Relaxed structures from a DFT study of the etch step (*Si)3Si(CH3) + HF(g) + HF(g) → (*Si)3SiF + CH4(g) + HF(g) (HF replacing CH3, with a second HF as the proton's relay) on Si(111), with one CH3 on each top Si atom

They can include metastable forms, forms that only their symmetry keeps from distorting, and reference structures, such as a clean host or a free molecule. Many lattices were held, and may come from another functional. Learned potentials proposed many of the starting structures, and made any amorphous part.

A slab (9 C, 2 F, 38 H and 54 Si atoms), relaxed in r2SCAN+rVV10 with the first 27 atoms held:
103
Lattice="11.531 0 0 -5.7655 9.9861 0 0 0 27.5" pbc="T T F"
H 1.919 1.111 6
H 5.762 1.111 6
H 9.606 1.111 6
H -0.003 4.44 6
H 3.841 4.44 6
H 7.684 4.44 6
H -1.925 7.769 6
H 1.919 7.769 6
H 5.762 7.769 6
Si 1.922 1.11 7.495
Si 5.765 1.11 7.495
Si 9.609 1.11 7.495
Si 0 4.438 7.495
Si 3.844 4.438 7.495
Si 7.687 4.438 7.495
Si -1.922 7.767 7.495
Si 1.922 7.767 7.495
Si 5.766 7.767 7.495
Si 0 0 8.28
Si 3.844 0 8.28
Si 7.687 0 8.28
Si -1.922 3.329 8.28
Si 1.922 3.329 8.28
Si 5.766 3.329 8.28
Si -3.844 6.657 8.28
Si 0 6.657 8.28
Si 3.844 6.657 8.28
Si -0.001 0 10.627
Si 7.686 0.001 10.628
Si 1.92 3.328 10.628
Si 5.766 3.328 10.628
Si 9.608 3.328 10.628
Si -3.842 6.657 10.627
Si -0.002 6.659 10.626
Si 3.844 6.659 10.628
Si -1.922 9.985 10.627
Si -0.001 2.218 11.412
Si 3.844 2.218 11.409
Si 7.688 2.218 11.415
Si -1.92 5.547 11.412
Si 1.921 5.549 11.405
Si 5.767 5.548 11.408
Si -3.845 8.876 11.413
Si 0 8.877 11.413
Si 3.844 8.877 11.413
Si -0.002 2.216 13.761
Si 3.845 2.206 13.756
Si 7.687 2.218 13.764
Si -1.922 5.547 13.76
Si 1.914 5.551 13.752
Si 5.777 5.55 13.756
Si -3.844 8.874 13.762
Si -0.002 8.878 13.761
Si 3.844 8.878 13.762
Si 0 4.435 14.55
Si 3.845 4.437 14.504
Si 1.921 7.769 14.548
Si 1.919 1.106 14.552
Si 5.769 1.108 14.559
Si 9.608 1.109 14.557
Si 7.693 4.435 14.557
Si -1.921 7.765 14.552
Si 5.764 7.767 14.554
C 3.84 4.452 16.423
C 1.921 1.103 16.458
C 5.755 1.11 16.46
C 9.611 1.109 16.462
C 0.01 4.438 16.456
C 7.708 4.444 16.457
C -1.923 7.764 16.457
C 1.913 7.772 16.454
C 5.761 7.761 16.461
H 2.514 0.273 16.849
H 0.905 1.005 16.85
H 4.741 0.974 16.844
H 0.606 3.609 16.847
H 8.335 3.639 16.848
H 4.481 3.65 16.806
H 2.811 4.307 16.774
H 0.427 5.37 16.847
H 4.222 5.421 16.763
H 8.101 5.388 16.841
H -2.937 7.651 16.848
H 0.899 7.652 16.842
H 2.312 8.711 16.846
H 6.369 0.299 16.86
H 10.208 0.282 16.853
H 8.597 1.008 16.858
H 2.343 2.029 16.855
H 6.141 2.046 16.873
H 10.029 2.04 16.855
H -1.002 4.334 16.854
H 6.711 4.301 16.877
H -1.32 6.942 16.85
H 6.348 6.926 16.854
H 2.523 6.959 16.855
H 4.744 7.674 16.854
H -1.514 8.698 16.851
H 6.189 8.685 16.857
H 3.745 4.608 18.446
F 6.091 3.223 19.176
H 5.323 3.692 19.432
F 3.87 4.574 19.377

A slab (9 C, 2 F, 38 H and 54 Si atoms), relaxed in r2SCAN+rVV10 with the first 27 atoms held:
103
Lattice="11.531 0 0 -5.7655 9.9861 0 0 0 27.5" pbc="T T F"
H 1.919 1.111 6
H 5.762 1.111 6
H 9.606 1.111 6
H -0.003 4.44 6
H 3.841 4.44 6
H 7.684 4.44 6
H -1.925 7.769 6
H 1.919 7.769 6
H 5.762 7.769 6
Si 1.922 1.11 7.495
Si 5.765 1.11 7.495
Si 9.609 1.11 7.495
Si 0 4.438 7.495
Si 3.844 4.438 7.495
Si 7.687 4.438 7.495
Si -1.922 7.767 7.495
Si 1.922 7.767 7.495
Si 5.766 7.767 7.495
Si 0 0 8.28
Si 3.844 0 8.28
Si 7.687 0 8.28
Si -1.922 3.329 8.28
Si 1.922 3.329 8.28
Si 5.766 3.329 8.28
Si -3.844 6.657 8.28
Si 0 6.657 8.28
Si 3.844 6.657 8.28
Si 11.53 -0.001 10.626
Si 1.918 3.325 10.626
Si 5.768 3.325 10.627
Si 9.608 3.329 10.628
Si -3.844 6.66 10.629
Si -0.009 6.66 10.624
Si 3.843 6.659 10.626
Si -1.925 9.983 10.629
Si 1.92 9.985 10.627
Si -0.002 2.217 11.413
Si 3.844 2.219 11.408
Si 7.689 2.216 11.414
Si -1.926 5.546 11.416
Si 1.918 5.548 11.391
Si 5.764 5.545 11.405
Si -3.848 8.877 11.423
Si -0.002 8.876 11.414
Si 3.844 8.877 11.411
Si 1.888 5.561 13.735
Si -0.003 2.216 13.761
Si 3.847 2.193 13.761
Si 7.688 2.214 13.762
Si -1.931 5.548 13.765
Si 5.784 5.556 13.757
Si -3.847 8.878 13.776
Si -0.005 8.874 13.762
Si 3.842 8.875 13.758
Si 3.829 4.443 14.434
Si -0.009 4.434 14.549
Si 1.922 7.77 14.547
Si 1.915 1.113 14.564
Si 5.775 1.101 14.562
Si 9.609 1.105 14.556
Si 7.69 4.427 14.563
Si -1.925 7.765 14.561
Si 5.759 7.767 14.56
F 3.777 4.48 16.105
C 0.051 4.452 16.446
C 1.945 7.735 16.446
C 1.935 1.142 16.467
C 5.766 1.097 16.459
C 9.616 1.102 16.459
C 7.701 4.43 16.462
C 5.745 7.7 16.458
C -1.924 7.77 16.465
H 6.385 0.283 16.847
H 10.213 0.271 16.846
H 4.754 0.964 16.848
H 2.368 2.075 16.839
H 8.32 3.614 16.846
H 0.761 3.708 16.816
H 0.377 5.427 16.815
H 8.11 5.368 16.848
H 2.529 6.884 16.808
H 6.427 6.928 16.822
H 4.746 7.455 16.828
H 2.529 0.316 16.867
H 8.603 0.999 16.856
H 0.924 1.054 16.871
H 6.142 2.038 16.867
H 10.038 2.029 16.853
H -0.928 4.237 16.883
H 6.698 4.302 16.878
H -1.322 6.948 16.86
H 0.935 7.646 16.854
H -2.939 7.66 16.856
H 2.391 8.647 16.853
H -1.514 8.705 16.853
H 6.05 8.654 16.897
H 4.415 3.946 17.545
F 4.84 3.625 18.314
H 2.291 4.936 18.513
H 3.416 6.192 19.077
C 2.546 5.593 19.344
H 1.702 6.248 19.562
H 2.785 4.988 20.217

A slab (9 C, 2 F, 38 H and 54 Si atoms), relaxed in r2SCAN+rVV10 with the first 27 atoms held:
103
Lattice="11.531 0 0 -5.7655 9.9861 0 0 0 27.5" pbc="T T F"
H 1.919 1.111 6
H 5.762 1.111 6
H 9.606 1.111 6
H -0.003 4.44 6
H 3.841 4.44 6
H 7.684 4.44 6
H -1.925 7.769 6
H 1.919 7.769 6
H 5.762 7.769 6
Si 1.922 1.11 7.495
Si 5.765 1.11 7.495
Si 9.609 1.11 7.495
Si 0 4.438 7.495
Si 3.844 4.438 7.495
Si 7.687 4.438 7.495
Si -1.922 7.767 7.495
Si 1.922 7.767 7.495
Si 5.766 7.767 7.495
Si 0 0 8.28
Si 3.844 0 8.28
Si 7.687 0 8.28
Si -1.922 3.329 8.28
Si 1.922 3.329 8.28
Si 5.766 3.329 8.28
Si -3.844 6.657 8.28
Si 0 6.657 8.28
Si 3.844 6.657 8.28
Si 0.002 0 10.626
Si 3.843 0 10.627
Si 7.687 0.002 10.628
Si -1.922 3.331 10.628
Si 1.921 3.33 10.627
Si 5.767 3.33 10.628
Si -3.843 6.659 10.628
Si -0.003 6.661 10.627
Si 3.844 6.66 10.627
Si 0.001 2.219 11.41
Si 3.844 2.22 11.408
Si 7.689 2.22 11.413
Si -1.922 5.549 11.415
Si 5.767 5.549 11.41
Si 1.92 5.551 11.404
Si -3.843 8.877 11.415
Si 0 8.88 11.414
Si 3.846 8.879 11.409
Si 0 2.218 13.757
Si 3.845 2.208 13.756
Si 7.689 2.22 13.762
Si -1.919 5.551 13.765
Si 1.916 5.553 13.75
Si 5.777 5.553 13.759
Si -3.838 8.872 13.766
Si -0.002 8.878 13.763
Si 3.845 8.879 13.756
Si 0.003 4.435 14.549
Si 3.846 4.438 14.508
Si 1.924 7.772 14.544
Si 1.92 1.107 14.55
Si 5.77 1.11 14.555
Si 9.611 1.11 14.551
Si 7.694 4.438 14.555
Si -1.917 7.766 14.567
Si 5.765 7.771 14.554
C 3.8 4.452 16.428
C 1.93 7.789 16.445
C 1.92 1.109 16.456
C 5.76 1.129 16.461
C 9.613 1.115 16.456
C 0.007 4.437 16.451
C 7.688 4.444 16.46
C -1.912 7.775 16.471
C 5.76 7.766 16.46
H 2.749 4.33 16.719
H 0.906 0.997 16.848
H 4.743 1.03 16.849
H 8.599 1.011 16.85
H 10.029 2.048 16.845
H 6.179 2.063 16.844
H 0.616 3.619 16.848
H -1.004 4.314 16.849
H 4.196 5.408 16.789
H 2.573 7.001 16.843
H 2.309 8.741 16.825
H 2.525 0.289 16.85
H 6.352 0.305 16.868
H 10.212 0.29 16.851
H 2.326 2.044 16.851
H 4.388 3.636 16.857
H 8.286 3.619 16.857
H 6.673 4.338 16.852
H 0.393 5.378 16.851
H 8.104 5.376 16.853
H 6.349 6.934 16.854
H -1.292 6.973 16.88
H 0.931 7.637 16.86
H -2.924 7.651 16.866
H 4.743 7.679 16.852
H -1.518 8.72 16.856
H 6.188 8.691 16.855
H 3.102 5.019 18.33
F 0.406 6.519 19.098
F 2.777 5.322 19.157
H 1.242 6.106 19.17

A slab (9 C, 2 F, 38 H and 54 Si atoms), relaxed in r2SCAN+rVV10 with the first 27 atoms held:
103
Lattice="11.531 0 0 -5.7655 9.9861 0 0 0 27.5" pbc="T T F"
H 1.919 1.111 6
H 5.762 1.111 6
H 9.606 1.111 6
H -0.003 4.44 6
H 3.841 4.44 6
H 7.684 4.44 6
H -1.925 7.769 6
H 1.919 7.769 6
H 5.762 7.769 6
Si 1.922 1.11 7.495
Si 5.765 1.11 7.495
Si 9.609 1.11 7.495
Si 0 4.438 7.495
Si 3.844 4.438 7.495
Si 7.687 4.438 7.495
Si -1.922 7.767 7.495
Si 1.922 7.767 7.495
Si 5.766 7.767 7.495
Si 0 0 8.28
Si 3.844 0 8.28
Si 7.687 0 8.28
Si -1.922 3.329 8.28
Si 1.922 3.329 8.28
Si 5.766 3.329 8.28
Si -3.844 6.657 8.28
Si 0 6.657 8.28
Si 3.844 6.657 8.28
Si -0.001 0 10.627
Si 7.687 0 10.628
Si -1.922 3.329 10.627
Si 1.921 3.329 10.627
Si 5.766 3.328 10.627
Si -3.842 6.658 10.627
Si -0.001 6.659 10.628
Si 3.843 6.659 10.627
Si -1.922 9.984 10.627
Si 0 2.219 11.412
Si 3.844 2.217 11.407
Si 7.688 2.218 11.412
Si -1.922 5.547 11.414
Si 1.921 5.549 11.41
Si 5.767 5.548 11.406
Si -3.845 8.876 11.413
Si 0 8.877 11.414
Si 3.844 8.877 11.412
Si -0.003 2.22 13.76
Si 3.843 2.208 13.754
Si 7.688 2.217 13.761
Si -1.919 5.547 13.763
Si 1.912 5.553 13.758
Si 5.775 5.552 13.754
Si -3.842 8.874 13.762
Si -0.001 8.874 13.763
Si 3.841 8.876 13.76
Si 1.918 1.108 14.549
Si 3.844 4.437 14.505
Si 5.768 1.107 14.552
Si 9.609 1.108 14.553
Si 0 4.434 14.56
Si 7.691 4.436 14.551
Si -1.92 7.764 14.557
Si 1.922 7.768 14.558
Si 5.764 7.769 14.552
C 3.851 4.439 16.425
C 1.924 1.107 16.453
C 5.766 1.117 16.459
C 9.61 1.111 16.458
C 0.003 4.432 16.462
C 7.692 4.441 16.456
C -1.917 7.765 16.462
C 1.923 7.771 16.46
C 5.762 7.761 16.458
H 2.549 0.3 16.844
H 0.914 0.97 16.847
H 6.198 2.043 16.847
H 10.029 2.041 16.848
H 2.307 2.051 16.849
H 4.452 3.59 16.773
H 2.825 4.349 16.798
H 4.286 5.378 16.781
H 8.102 5.376 16.846
H 6.363 6.935 16.848
H 2.332 8.707 16.85
H 6.355 0.286 16.855
H 10.206 0.283 16.851
H 4.751 1.023 16.854
H 8.595 1.007 16.851
H 0.583 3.593 16.855
H 8.297 3.621 16.85
H -1.013 4.342 16.856
H 6.679 4.328 16.853
H 0.436 5.347 16.872
H -1.311 6.946 16.856
H 2.522 6.953 16.866
H -2.931 7.656 16.856
H 0.913 7.655 16.861
H 4.747 7.656 16.85
H -1.506 8.7 16.851
H 6.177 8.691 16.856
H 3.986 4.36 18.446
F 1.609 5.737 19.168
F 3.866 4.436 19.375
H 2.39 5.287 19.418

A slab (9 C, 2 F, 38 H and 54 Si atoms), relaxed in r2SCAN+rVV10 with the first 27 atoms held:
103
Lattice="11.531 0 0 -5.7655 9.9861 0 0 0 27.5" pbc="T T F"
H 1.919 1.111 6
H 5.762 1.111 6
H 9.606 1.111 6
H -0.003 4.44 6
H 3.841 4.44 6
H 7.684 4.44 6
H -1.925 7.769 6
H 1.919 7.769 6
H 5.762 7.769 6
Si 1.922 1.11 7.495
Si 5.765 1.11 7.495
Si 9.609 1.11 7.495
Si 0 4.438 7.495
Si 3.844 4.438 7.495
Si 7.687 4.438 7.495
Si -1.922 7.767 7.495
Si 1.922 7.767 7.495
Si 5.766 7.767 7.495
Si 0 0 8.28
Si 3.844 0 8.28
Si 7.687 0 8.28
Si -1.922 3.329 8.28
Si 1.922 3.329 8.28
Si 5.766 3.329 8.28
Si -3.844 6.657 8.28
Si 0 6.657 8.28
Si 3.844 6.657 8.28
Si 0 0 10.626
Si 7.687 0 10.628
Si -1.922 3.329 10.627
Si 1.921 3.328 10.627
Si 5.766 3.327 10.627
Si -3.842 6.658 10.627
Si -0.002 6.659 10.628
Si 3.844 6.658 10.627
Si -1.922 9.984 10.627
Si -0.001 2.219 11.411
Si 3.844 2.217 11.408
Si 7.688 2.219 11.412
Si -1.922 5.547 11.414
Si 1.921 5.548 11.407
Si 5.767 5.547 11.407
Si -3.845 8.876 11.412
Si 0 8.878 11.414
Si 3.844 8.877 11.412
Si -0.001 2.216 13.759
Si 3.843 2.206 13.755
Si 7.686 2.215 13.76
Si -1.922 5.548 13.764
Si 1.914 5.551 13.755
Si 5.775 5.551 13.755
Si -3.843 8.876 13.761
Si -0.004 8.876 13.763
Si 3.843 8.877 13.76
Si 3.846 4.436 14.506
Si 1.921 7.768 14.55
Si 1.919 1.107 14.553
Si 5.768 1.107 14.558
Si 9.609 1.109 14.553
Si -0.001 4.434 14.552
Si 7.69 4.433 14.552
Si -1.923 7.766 14.559
Si 5.765 7.768 14.551
C 3.846 4.425 16.427
C 1.913 1.107 16.454
C 5.771 1.112 16.46
C 9.608 1.109 16.458
C 0.007 4.437 16.458
C 7.69 4.436 16.458
C -1.923 7.77 16.463
C 1.923 7.765 16.455
C 5.763 7.76 16.457
H 0.899 0.981 16.842
H 8.594 0.999 16.85
H 6.201 2.039 16.849
H 4.437 3.57 16.772
H 2.814 4.328 16.781
H 0.424 5.369 16.847
H 4.282 5.357 16.802
H 8.09 5.375 16.849
H 2.529 6.945 16.848
H 6.363 6.934 16.848
H 0.91 7.652 16.85
H 4.747 7.656 16.848
H 2.332 8.699 16.848
H 2.53 0.303 16.862
H 6.369 0.285 16.852
H 10.211 0.286 16.851
H 4.765 1.015 16.875
H 2.306 2.043 16.857
H 10.021 2.042 16.85
H 0.603 3.608 16.85
H 8.302 3.62 16.851
H -1.006 4.334 16.855
H 6.679 4.312 16.854
H -1.316 6.951 16.858
H -2.936 7.655 16.856
H -1.519 8.707 16.856
H 6.179 8.689 16.854
H 3.824 4.316 18.46
F 3.776 1.493 19.177
H 3.787 2.402 19.398
F 3.808 4.107 19.375

A slab (8 C, 1 F, 33 H and 54 Si atoms), relaxed in r2SCAN+rVV10 with the first 27 atoms held:
96
Lattice="11.531 0 0 -5.7655 9.9861 0 0 0 27.5" pbc="T T F"
H 1.919 1.111 6
H 5.762 1.111 6
H 9.606 1.111 6
H -0.003 4.44 6
H 3.841 4.44 6
H 7.684 4.44 6
H -1.925 7.769 6
H 1.919 7.769 6
H 5.762 7.769 6
Si 1.922 1.11 7.495
Si 5.765 1.11 7.495
Si 9.609 1.11 7.495
Si 0 4.438 7.495
Si 3.844 4.438 7.495
Si 7.687 4.438 7.495
Si -1.922 7.767 7.495
Si 1.922 7.767 7.495
Si 5.766 7.767 7.495
Si 0 0 8.28
Si 3.844 0 8.28
Si 7.687 0 8.28
Si -1.922 3.329 8.28
Si 1.922 3.329 8.28
Si 5.766 3.329 8.28
Si -3.844 6.657 8.28
Si 0 6.657 8.28
Si 3.844 6.657 8.28
Si 7.683 0 10.629
Si 1.915 3.329 10.621
Si 5.765 3.33 10.624
Si 9.607 3.327 10.628
Si -3.838 6.658 10.632
Si -0.004 6.662 10.628
Si 3.848 6.663 10.624
Si -5.762 9.984 10.627
Si -1.923 9.98 10.63
Si -0.002 2.216 11.41
Si 3.839 2.22 11.39
Si 7.683 2.22 11.411
Si -1.917 5.542 11.42
Si 5.768 5.548 11.408
Si 1.925 5.551 11.388
Si -3.844 8.875 11.428
Si 0.001 8.878 11.428
Si 3.843 8.881 11.411
Si 3.837 2.201 13.731
Si 1.909 5.562 13.729
Si 0.002 2.218 13.757
Si 7.683 2.223 13.758
Si -1.916 5.543 13.772
Si 5.786 5.553 13.759
Si -3.847 8.879 13.785
Si 0.004 8.879 13.785
Si 3.843 8.877 13.758
Si 5.757 1.12 14.549
Si 9.605 1.115 14.542
Si 0.019 4.433 14.547
Si 3.841 4.437 14.46
Si 1.921 1.117 14.559
Si 7.696 4.435 14.562
Si -1.92 7.76 14.561
Si 1.932 7.764 14.557
Si 5.756 7.768 14.558
F 3.831 4.432 16.101
C 5.64 1.176 16.442
C 9.542 1.185 16.439
C 0.191 4.413 16.437
C 1.954 1.173 16.463
C 7.69 4.452 16.465
C -1.92 7.681 16.46
C 1.982 7.695 16.458
C 5.684 7.76 16.456
H 1.165 3.992 16.703
H 4.763 0.619 16.777
H 8.659 0.665 16.816
H 2.529 2.035 16.813
H 5.518 2.207 16.787
H 9.475 2.223 16.775
H 7.185 5.344 16.843
H 2.525 6.806 16.793
H -1.098 7.057 16.816
H 4.911 7.07 16.806
H -2.846 7.234 16.828
H 5.452 8.757 16.839
H 2.41 0.27 16.877
H 6.518 0.744 16.927
H 10.42 0.734 16.903
H 0.945 1.254 16.872
H 7.166 3.582 16.867
H -0.58 3.808 16.92
H 8.709 4.449 16.86
H 0.149 5.421 16.854
H 6.635 7.453 16.895
H 0.976 7.658 16.882
H 2.486 8.572 16.872
H -1.811 8.667 16.915

A slab (8 C, 1 F, 33 H and 54 Si atoms), relaxed in r2SCAN+rVV10 with the first 27 atoms held:
96
Lattice="11.531 0 0 -5.7655 9.9861 0 0 0 27.5" pbc="T T F"
H 1.919 1.111 6
H 5.762 1.111 6
H 9.606 1.111 6
H -0.003 4.44 6
H 3.841 4.44 6
H 7.684 4.44 6
H -1.925 7.769 6
H 1.919 7.769 6
H 5.762 7.769 6
Si 1.922 1.11 7.495
Si 5.765 1.11 7.495
Si 9.609 1.11 7.495
Si 0 4.438 7.495
Si 3.844 4.438 7.495
Si 7.687 4.438 7.495
Si -1.922 7.767 7.495
Si 1.922 7.767 7.495
Si 5.766 7.767 7.495
Si 0 0 8.28
Si 3.844 0 8.28
Si 7.687 0 8.28
Si -1.922 3.329 8.28
Si 1.922 3.329 8.28
Si 5.766 3.329 8.28
Si -3.844 6.657 8.28
Si 0 6.657 8.28
Si 3.844 6.657 8.28
Si 0.002 0 10.627
Si 7.687 0 10.628
Si -1.922 3.329 10.628
Si 1.92 3.327 10.625
Si 5.768 3.327 10.625
Si -3.841 6.659 10.628
Si -0.005 6.659 10.628
Si 3.844 6.66 10.625
Si -1.921 9.983 10.628
Si 0 2.218 11.413
Si 3.845 2.219 11.402
Si 7.689 2.218 11.413
Si -1.923 5.546 11.421
Si 1.923 5.547 11.399
Si 5.765 5.547 11.401
Si -3.844 8.877 11.419
Si 0.002 8.877 11.419
Si 3.846 8.878 11.411
Si 3.848 2.199 13.75
Si 1.907 5.552 13.746
Si 5.783 5.556 13.748
Si 0.001 2.216 13.761
Si 7.688 2.217 13.761
Si -1.924 5.545 13.773
Si -3.843 8.878 13.771
Si 0.002 8.872 13.77
Si 3.845 8.874 13.758
Si 9.61 1.106 14.55
Si 3.846 4.437 14.471
Si 1.922 1.112 14.557
Si 5.769 1.106 14.554
Si 0.002 4.433 14.552
Si 7.686 4.432 14.559
Si -1.921 7.765 14.561
Si 1.929 7.763 14.553
Si 5.765 7.766 14.552
F 3.847 4.439 16.111
C 0.062 4.454 16.45
C 1.941 1.142 16.461
C 5.734 1.144 16.454
C 9.607 1.11 16.454
C 7.641 4.439 16.462
C 1.955 7.731 16.456
C 5.754 7.711 16.451
C -1.918 7.772 16.466
H 10.209 0.289 16.85
H 4.727 0.94 16.825
H 8.591 0.999 16.842
H 10.016 2.045 16.843
H 2.393 2.07 16.826
H 6.027 2.129 16.826
H 0.797 3.736 16.821
H 6.61 4.37 16.82
H 0.358 5.441 16.813
H 2.529 6.872 16.817
H 6.459 6.961 16.817
H 4.764 7.436 16.824
H 2.519 0.305 16.859
H 6.41 0.397 16.88
H 0.928 1.074 16.865
H 8.202 3.595 16.872
H -0.911 4.211 16.884
H 8.079 5.358 16.86
H -1.331 6.938 16.86
H -2.934 7.684 16.859
H 0.943 7.657 16.863
H 2.412 8.639 16.858
H -1.487 8.699 16.852
H 6.032 8.676 16.882
